r2SCAN predicts that Ga2AlB2P5 (space group R3m) (R3m order with 43% unlike pairs) has a relative energy vs. the R3m ordering with 14% heteroatomic pairs of 13.34 meV per atom.